Computed values

compound, case, theory, remark, result
"TiN (100), bare", "reaction AlHMe2 → C2H6Al* + H* (by C-H scission, on the surface's metal atoms; AlHMe2 = hydridodimethylaluminium) at a full inhibitor layer of butanethiol (bound by BuSH → C4H9S* + ½ H2; 5.6 per nm²), surface cell area 1.78 nm²", rev-vdW-DF2//r²SCAN+rVV10, "not checked against measurements; other bonds change too; the inhibitors move aside, over an unknown barrier; the reference layer relaxed to a lower form", "final-state energy with products adsorbed, relative to reactants at infinite separation 1.25 eV"
clean Ru(0001), "reaction [C4H9O3Si]H* + RuO4 → [C4H9O3Si]RuO3(OH)* at a full inhibitor layer of butyltrihydroxysilane (bound by Si(nBu)(OH)3 → SiC4H11O3* + ½ H2; 5.1 per nm²), less one molecule per cell,, surface cell area 1.57 nm²", rev-vdW-DF2//r²SCAN+rVV10, not checked against measurements; other bonds change too; the reference layer relaxed to a lower form, "final-state energy with products adsorbed, relative to reactants at infinite separation -3.92 eV"
"hydroxylated rutile SnO2(110), with 4.7 terminal OH and 4.7 bridging OH per nm²", "reaction O-H* + MoCl5 → O-MoCl4* + HCl at a full inhibitor layer of (dimethylamino)trimethylsilane (bound by SiMe3(NMe2) + H* → SiC3H9* + C2H7N; 2.3 per nm²), 1.29 nm² cell", rev-vdW-DF2//r²SCAN+rVV10, not checked against measurements; sensitive to the slab's thickness, ΔE_rxn (separated reactants → separated products) 1.64 eV
a-Al2O3 with a surface OH coverage of 7.2 per nm², "reaction GeCl4 → GeCl3* + Cl* (with one of the surface's OH pulled off it and onto the Ge, so that the unit has no bond to the surface), surface cell area 1.11 nm²", rev-vdW-DF2//r²SCAN+rVV10, "not checked against measurements; a product has no bond to the surface, and might desorb; one patch of a glass that a learned potential made; the slab has a lower form", "final-state energy with products adsorbed, relative to reactants at infinite separation -0.91 eV"
Si(110) surface with each topmost Si atom capped by one hydrogen atom, "reaction Si-H* + MoOCl4 → Si-(MoOCl4·H)*, surface cell area 1.25 nm²", r²SCAN+rVV10, not checked against measurements, "final-state energy with products adsorbed, relative to reactants at infinite separation -0.26 eV"
clean Cu(110), "reaction [C4H9S]* + MoO2Cl2 → Cl* + [C4H9S]MoO2Cl at a full inhibitor layer of butanethiol (bound by BuSH → C4H9S* + ½ H2; 5.6 per nm²), surface cell area 1.08 nm²", r²SCAN+rVV10, not checked against measurements, "final-state energy with products adsorbed, relative to reactants at infinite separation -0.91 eV; ΔE_rxn (separated reactants → separated products) 0.67 eV"
a-SiO2 with a surface OH coverage of 4.1 per nm², "reaction O-H* + RuO4 → O-RuO3(OH)* at a full inhibitor layer of (dimethylamino)dimethyl(octyl)silane (bound by SiMe2(nOct)(NMe2) + H* → SiC10H23* + C2H7N; 2.8 per nm²), surface cell area 1.45 nm²", HSE06-D3(BJ)//r²SCAN+rVV10, not checked against measurements; its electronic state is in doubt; one patch of a glass that a learned potential made; the slab has a lower form, "final-state energy with products adsorbed, relative to reactants at infinite separation 1.44 eV"
"Cu2O(100) with 5.6 bridging OH per nm² (a model of copper's native oxide), carrying the product of O-H* + Ru(EtCp)(NC4H4) → O-Ru(EtCp)* + pyrrole", "reaction Ru(EtCp)* + H2 → RuH* + EtCpH, 1.43 nm² cell", optB88-vdW//r²SCAN+rVV10, not checked against measurements; the precursor's own reaction is doubtful, "final-state energy with products adsorbed, relative to reactants at infinite separation 0.31 eV; ΔE_rxn (separated reactants → separated products) 2.91 eV; energy cost of desorbing the volatile by-product 2.59 eV"
a-InGaZnO4 with a surface OH coverage of 6.9 per nm², "reaction [C6H6N]* + Ru(tmm)(CO)3 → [C6H6N]Ru(tmm)(CO)2* + CO (Ru(tmm)(CO)3 = tricarbonyl(trimethylenemethane)ruthenium) at a full inhibitor layer of aniline (bound by aniline + OH* → C6H6N* + H2O; 4.3 per nm²), less one molecule per cell,, surface cell area 1.16 nm²", r²SCAN+rVV10, not checked against measurements; a spectator ligand has slipped on or left its metal; one patch of a glass that a learned potential made; the slab has a lower form, "final-state energy with products adsorbed, relative to reactants at infinite separation 2.60 eV; ΔE_rxn (separated reactants → separated products) 2.77 eV"
clean W(110), "reaction TaCl5 → TaCl4* + Cl* at a full inhibitor layer of butanethiol (bound by BuSH → C4H9S* + ½ H2; 6.1 per nm²), less one molecule per cell,, surface cell area 1.48 nm²", r²SCAN+rVV10, "not checked against measurements; the inhibitors move aside, over an unknown barrier; the reference layer relaxed to a lower form", "final-state energy with products adsorbed, relative to reactants at infinite separation -1.21 eV"
adsorbate-free amorphous HfO2, "reaction [C4H9S]* + Ru(tmm)(CO)3 → [C4H9S]Ru(tmm)(CO)2* + CO (Ru(tmm)(CO)3 = tricarbonyl(trimethylenemethane)ruthenium) at a full inhibitor layer of butanethiol (bound by BuSH → C4H9S* + H*; 0.8 per nm²), surface cell area 1.19 nm²", ωB97M-V//r²SCAN+rVV10, not checked against measurements; one patch of a glass that a learned potential made, "final-state energy with products adsorbed, relative to reactants at infinite separation -0.67 eV; ΔE_rxn (separated reactants → separated products) -0.40 eV"
clean Mo(110), "reaction C3H9Si* → CH3* + C2H6Si* at a full inhibitor layer of chlorotrimethylsilane (bound by SiMe3Cl → SiC3H9* + Cl*; 2.0 per nm²), surface cell area 1.54 nm²", optB88-vdW//r²SCAN+rVV10, r2SCAN+rVV10 missed its lab check on layers' densities and losses; the products may lie far above their lowest places, reaction energy to the adsorbed products 0.09 eV